Computed values

Q: What does DFT-r2SCAN give for manganese iron hydride (Mn4FeH) [I4/mmm]?
A: The density is 6.60 g/cm³, the energy above competing phases is 60 meV/atom, the cohesive energy is 3.29 eV/atom and the states at Fermi level is 0.27 per eV per atom.

Q: What does DFT-r2SCAN give for cesium lanthanum zinc telluride (CsLaZnTe3) [Cmcm]?
A: The density is 5.01 g/cm³, the energy above competing phases is -4 meV/atom and the cohesive energy is 3.52 eV/atom.
Measurements on it find a density of 5.248 g/cm³ (orthorhombic, 153 K, calculated from X-ray cell).

Q: What does r2SCAN+U give for BeFe2O12Te4 [I-42d]?
A: The bulk modulus is 33 GPa.

Q: What does r2SCAN+D4 give for Hg9O8F2 [P-1] (no spin)?
A: The computed band gap is 1.37 eV.

Q: What does DFT-r2SCAN give for the Mo-Be compound MoBe3 [R-3m]?
A: The shear modulus is 164 GPa and the Young's modulus is 379 GPa.

Task: estimate the DFT-r2SCAN result for BaAl2H8 [R-3m].
Answer: net magnetic moment 0.00 μB/atom

Q: What does DFT-r2SCAN give for the Mn-Pd-Ag compound Mn4PdAg [P4/mmm]?
A: The volume is 15.2 Å³/atom.

Task: estimate the r2SCAN+U result for dolomite-type BaTi(BO3)2 [R-3].
Answer: net magnetic moment 0.00 μB/atom